crystal	symmetry	system	method	remark	result
F⁻-induced Si–Si bond scission in the silicon model cluster SiH(SiH₃)₂–SiH₃ in water	-	1 extra explicit H2O, 1 M etchant, associative mechanism	ωB97M-V/SMD//B3LYP-D4	this method missed its lab check; with so few waters the separated reactants lie too high, so the etchant seems too reactive	Gibbs energy of the reactant complex relative to the separated reactants (25 °C) 16.6 kJ/mol; Gibbs energy of the first intermediate relative to the separated reactants (adduct, 25 °C) 12.6 kJ/mol; Gibbs energy of the second transition state relative to the separated reactants (Si-Si breaks, 25 °C) 71.3 kJ/mol; Gibbs energy of the second intermediate relative to the separated reactants (with the bond broken and a new group on the center, 25 °C) 59.0 kJ/mol; Gibbs energy of the third transition state relative to the separated reactants (Si-O forms and H transfer, 25 °C) 68.7 kJ/mol; Gibbs energy of the product complex relative to the separated reactants (25 °C) -49.5 kJ/mol
amorphous In-Ga mixed oxide with a molar In-to-Ga ratio of 1:2	-	Ga atom (bonded to 5 O at 1.86 to 2.09 Å), pristine structure from quench run 4	r2SCAN	such values missed their lab check; a learned potential made the glass	quadrupole coupling C_Q of ⁷¹Ga 14.6 MHz; field-gradient asymmetry η 0.74
wurtzite ZnO with Na on 8.33% of the cation sites and In on 8.33% of the cation sites	-	stress-free, one quasi-random Zn40Na4In4O48 cell, uniform polarization reversal through the layered hexagonal structure	r²SCAN+rVV10	-	volume per cation site (at the transition state) 23.35 Å³; c/a ratio (at the transition state) 1.297; calculated band gap (at the transition state) 1.1 eV
bare SnO₂(110) in the rutile structure	-	ordered monolayer of the phosphonic acid C10H6F17O3P (R-PO(OH)2 → RPO3H* + H*, R = 1H,1H,2H,2H-perfluorodecyl, H* on a surface anion), 3.11 molecules/nm², 2 per cell	rev-vdW-DF2	this kind of calculation missed its lab check; sensitive to the slab's thickness; such tilts were far too large; a proton has passed between the heads, so the equation gives their average form	mean tilt of the tails from the surface normal 32 degrees
antimonselite (antimony selenide)	-	Pt dopant on a Sb site (PtSb), substitutional on Wyckoff letter c (multiplicity 4), selenium coordination number 6, mean neighbour distance 2.95 Å	r²SCAN+rVV10 with HSE06 band edges	a charge may not be stable	highest stable charge 3 e; lowest stable charge -3 e
the reaction cyclo[C(CH2CH3)(SiCl2)CHCHCHCH]* → cyclo[C(CH2CH3)(SiCl)CHCHCHCH]* + Cl* on Co/Si-terminated CoSi2(110)	-	-	rev-vdW-DF2	this method missed its lab check	activation barrier from the adsorbed reactant 0.26 eV
free-standing ZrO₂ slab (parent phase: polar orthorhombic Pca21, orientation: (011), cation layers: 6)	-	polar c axis, bare surfaces	r²SCAN+rVV10	the same calculation in HSE06 missed its lab check; it may have no barrier to the lower form; only metastable; the k-mesh can miss a band edge	ionisation energy (from the bulk band edge, polarization's positive face) 5.95 eV; ionisation energy (from the bulk band edge, polarization's negative face) 7.02 eV
GaAlSb₂	No. 115	In dopant on an Al site (InAl), ordered alloy, under the most favorable growth conditions for the defect, Δμ_In = 0 eV and Δμ_Al = -0.07 eV relative to the elemental phases	r²SCAN+rVV10 with HSE06 band edges	not checked against measurements	formation energy with Fermi level at valence band top (charge 0) 0.09 eV; formation energy with Fermi level in mid gap 0.09 eV
WN (tungsten mononitride)	No. 221	interstitial Bi (Biᵢ) diffusion	r2SCAN	not checked against measurements	energy of the true interstitial above the lowest form, where it takes a host atom's site 2.34 eV
Ge(110) with a single hydrogen atom chemisorbed on each first-layer germanium atom	-	etch step (*Ge)(*GeH)2Ge(OCH3) + HF(g) → (*Ge)(*GeH)GeF(OCH3) + *GeH2 (HF breaking the Ge-Ge chain bond), periodic slab with a lateral area of 1.36 nm²	transition-state theory on r²SCAN+rVV10	this method missed its lab check on barriers	log10 of the rate of crossing the barrier in s⁻¹ (from the gas at 1 Torr, per free site, 25 °C) -23.0; log10 of the rate of crossing the barrier in s⁻¹ (from the gas at 1 Torr, per free site, 250 °C) -11.9; log10 of the rate of crossing the barrier in s⁻¹ (from the gas at 1 Torr, per free site, 600 °C) -5.8; log10 of the rate constant of crossing the barrier in s⁻¹ (from the adsorbed state, 25 °C) -21.1; log10 of the rate constant of crossing the barrier in s⁻¹ (from the adsorbed state, 250 °C) -6.6; log10 of the rate constant of crossing the barrier in s⁻¹ (from the adsorbed state, 600 °C) 1.2
single-silanol α-cristobalite SiO₂(101) (4.9 nm⁻²) dosed with 2.5 nm⁻² HCl	-	one impact of a neutral 50 eV Ar atom, incident along the normal, aimed at a point 0.1 Å from the highest Si atom, on a line that passes 1.16 Å from H 0.5 Å above the top and 0.81 Å from O 0.1 Å below the top, slab at 0 K, depths below the host's highest atom, negative above it	r²SCAN molecular dynamics	one trajectory, not a mean	gain in potential energy (at 0.8 fs) -0.01 eV; gain in potential energy (at 5 fs) 0.02 eV; gain in potential energy (at 9.2 fs) 0.25 eV; gain in potential energy (at 13.4 fs) 1.73 eV; gain in potential energy (at 17.6 fs) 8.01 eV; gain in potential energy (at 20.3 fs) 12.18 eV
amorphous Ga-Zn mixed oxide with a molar Ga-to-Zn ratio of 5:1	-	O atom (bonded to 2 Ga and 2 Zn; to 1 Ga and 2 Zn without the defect; 3.89 Å from the defect) at an O vacancy holding two H (charge +2; as one H on metal and a hydroxyl; the missing O was bonded to 3 Ga; nearest metals Ga at 1.6 Å, Ga at 2.6 Å, Ga at 3.0 Å, Ga at 3.3 Å and Ga at 3.3 Å)	LAK on r²SCAN geometries	such values missed their lab check; a learned potential made the glass	quadrupole coupling C_Q of ¹⁷O 4.51 MHz